DFT results

CdCu2SiSe3Te (Cm)
functional: DFT-HSE06
calculated E_gap: 1.4 eV

Al2InScN4 (R-3m), (0001) plane strained biaxially by -1.2%
functional: DFT-PBEsol
calculated E_gap: 1.4 eV

HfGeS (P4/nmm)
functional: LDA+SOC
calculated E_gap: 0.0 eV

CdPbBaO2Cl2 (Cm), with the lattice vectors of SrPbCdO2Cl2
functional: DD-r²SCANH
calculated E_gap: 4.9 eV

VZr3O (Pm-3m)
functional: rSCAN
calculated E_gap: 0.0 eV

Ruddlesden–Popper Sr3Ti2O7 (I4/mmm), +0.75% shear strain between [100] and [001]
functional: RS-DDH
calculated E_gap: 3.8 eV
experiment: unstrained Sr3Ti2O7 (layered perovskite, I4/mmm): band gap 3.2 eV

AsNO (Cc)
functional: DSH
calculated E_gap: 5.7 eV

SnNa2TeO6 (R3), uniaxial strain ∥ [0001]: -1%
functional: DD-RSH-CAM
calculated E_gap: 6.6 eV

Pt8NiFe (P2/m)
functional: DFT-HSE06
calculated E_gap: 0.0 eV

W3TiCN3 (Amm2)
functional: PBEsol+DMFT
calculated E_gap: 0.0 eV

Cu4Ca2Te3Se (Cm), at 6 GPa
functional: DD-r²SCANH
calculated E_gap: 1.8 eV

Al2GeS (I-42d), (110) plane strained biaxially by -1.5%
functional: DFT-r2SCAN
calculated E_gap: 1.4 eV

La4SnGe3 (Cm), -3% biaxial strain in the (010) plane, other dimensions held
functional: DFT-HSE06
calculated E_gap: 0.0 eV

MoNb2TaP4 (Pmm2)
functional: DFT-HSE06
calculated E_gap: 0.0 eV

CuCoW2 (Pmm2), with the lattice vectors of W2CoPt
functional: DFT-HSE06
calculated E_gap: 0.0 eV

GaAg2BSe4 (I-4), with the lattice vectors of Ag2InBSe4
functional: HSEsol
calculated E_gap: 1.5 eV

MoW5N6 (P-6m2)
functional: DFT-r2SCAN
calculated E_gap: 0.0 eV

Al3Ag2 (I4/mmm), with the lattice vectors of Ru2Al3
functional: DFT (LDA)
calculated E_gap: 0.0 eV

Bi2Mn2Ba (I4/mmm), at 2 GPa
functional: HISS
calculated E_gap: 0.7 eV

hafnium monosilicide (P6_3/mmc)
functional: DFT-HSE06
calculated E_gap: 0.0 eV

In2Se (P-3m1), -1.5% biaxial strain in the (11-20) plane, other dimensions held
functional: r²SCAN+rVV10
calculated E_gap: 0.0 eV

InB4P5 (R3m)
functional: DFT-PBEsol
calculated E_gap: 0.0 eV

CdMg3S4 (P-4m2)
functional: PBE0-1/3
calculated E_gap: 5.0 eV

ZrS2 (P63mc)
functional: DD-r²SCANH
calculated E_gap: 1.9 eV
experiment: ZrS2 (C6, P-3m1): band gap 1.68 eV (indirect)

AgSr2As (Fm-3m)
functional: PBE0
calculated E_gap: 0.8 eV

ZrTiSe2S4 (Pm)
functional: HSE06+D3(BJ)
calculated E_gap: 1.0 eV

Ba2PtGa (R3m)
functional: DFT-HSE06
calculated E_gap: 0.0 eV

IrAgCu3 (Cm), +2.4% biaxial strain in the (001) plane
functional: SOGGA11
calculated E_gap: 0.0 eV

GaCoMn4 (C2/m)
functional: DFT-r2SCAN
calculated E_gap: 0.0 eV

CoKO2 (P4/nmm), (001) plane strained biaxially by -1%
functional: r²SCAN+rVV10
remark: not the ground state
calculated E_gap: 0.9 eV

Tl2Ga2Se3Te (R3m)
functional: HSE06+D3(BJ)
calculated E_gap: 0.5 eV

Cu2Pt3 (P-3m1)
functional: AM05
calculated E_gap: 0.0 eV